r²SCAN+rVV10 gives a (010)-cut slab of θ-Al2O3 (C2/m) with 10 cationic layers and vacuum on both sides (clean slab, indexed to a 11.8 × 2.9 × 5.6 Å bulk cell) (remark: not checked against measurements; the k-mesh can miss a band edge) an E_ea relative to the bulk conduction-band edge (mean of both sides) of 1.99 eV. one-shot HSE06 on r²SCAN+rVV10 orbitals and geometries predicts that a Pca2_1 Hf0.5Zr0.5O2 (101) slab in vacuum (8 cation layers) (polar along c, Hf and Zr ordered in alternate layers, positive face with 1 adsorbed H2O minus 1 H⁺, negative face with 1 adsorbed H2O plus 1 H⁺, all per 37 Å²) (remark: not checked against measurements; sensitive to the arrangement of H; the k-mesh can miss a band edge) has an electron affinity (EA) based on the bulk conduction band edge, on the face with positive polarisation charge of 1.32 eV and an electron affinity χ of the negatively poled surface, referenced to the bulk conduction band minimum of 1.60 eV.